First-principles data

[r2SCAN+rVV10] Cu(100) with 1/4 ML of substitutional Sb in the topmost layer (remark: the added element's arrangement is assumed): work function = 4.53 eV
[RPBE//rev-vdW-DF2] Ni2Si (Pnma), (111) surface, outer planes as cut: Si/Si/Ni2/Si at depths of 0.0/0.2/0.4/0.6 Å, axes: 5.0 × 3.7 × 7.0 Å (remark: not checked against measurements): work function = 4.60 eV; vs experimental value: Ni2Si (Pnma): work function = 4.79 eV (polycrystal)
[rev-vdW-DF2] diplatinum silicide(3 0 1) surface (No. 139), outer planes as cut: Si/Pt/Pt/Si at depths of 0.0/0.3/1.0/1.3 Å, axes: 4.0 × 4.0 × 6.0 Å (remark: not checked against measurements): work function = 5.18 eV; vs experimental value: Pt2Si (I4/mmm): work function = 5.6 eV
[r2SCAN+rVV10//rev-vdW-DF2] Rh2Si (Pnma), (001) surface, outer planes as cut: Si/Rh/Rh/Si at depths of 0.0/0.3/1.3/1.6 Å, axes: 5.5 × 3.9 × 7.4 Å (remark: not checked against measurements): work function = 4.78 eV
[PBEsol] molybdenum disilicide, (2 1 -3) face, C11b structure, unreconstructed, vicinal to (110) (remark: not checked against measurements): work function = 4.23 eV
[r2SCAN+rVV10//rev-vdW-DF2] copper dialuminide(1 1 0) surface (No. 140), outer planes as cut: Cu2/Al/Al2/Al at depths of 0.0/0.8/2.1/3.5 Å, axes: 6.0 × 6.0 × 4.9 Å (remark: not checked against measurements): work function = 4.56 eV
[PBEsol on r2SCAN+rVV10 geometries] W(110) with half a monolayer of O adsorbed at three-fold hollows in a (2×1) pattern: work function = 5.15 eV
[rev-vdW-DF2] zirconium trialuminide(1 0 3) surface (No. 139), outer planes as cut: Zr/Al/Al/Al at depths of 0.0/0.4/0.8/1.2 Å, axes: 4.0 × 4.0 × 17.3 Å (remark: not checked against measurements): work function = 3.79 eV; vs experimental value: ZrAl3 (phase not stated): work function = 3.31 eV (1400 K, approximate)
[LDA on rescaled PBEsol geometries] titanium nitride (No. 225), (9 -1 1) face, vicinal of (100), no reconstruction, lowest-energy step termination at mid-range μ in PBEsol, lowest CN = 3 (N), N step excess of +0.5 atoms per period over bulk and terrace contributions (remark: not checked against measurements): work function = 3.85 eV
[PBEsol] Ta(110) with 1/4 ML of substitutional Au in the topmost layer (remark: the added element's arrangement is assumed): work function = 4.52 eV
[optB88-vdW//rev-vdW-DF2] rhodium silicide(0 0 1) surface (No. 62), outer planes as cut: Rh/Rh/Si/Si at depths of 0.0/0.6/1.5/2.3 Å, axes: 5.6 × 3.1 × 6.4 Å (remark: not checked against measurements): work function = 4.67 eV
[r2SCAN+rVV10//rev-vdW-DF2] niobium trialuminide(1 0 0) surface (No. 139), axes: 3.8 × 3.8 × 8.6 Å (remark: not checked against measurements): work function = 4.45 eV